[DFT (r2SCAN)] Pt2Ta3N (space group P4132): bare intraband plasma frequency ħω_p = 2.18 eV, lowest plasmon frequency = 18.30 eV, solar-weighted absorptance of an optically thick sample = 40 %, light transmittance τ_v of a 10 nm layer = 23 %, average interband contribution to Im(ε) in the 800–2500 nm range = 60